Calculated properties

tetragonal MgN4Y2Zr (I-42m, no. 121) | DFT (PBEsol) | Debye temperature from elastic wave velocities 377.8 K
tetragonal AgAlMoNb (P4mm, no. 99) | DFT (PBEsol) | Debye temperature from elastic wave velocities 338.8 K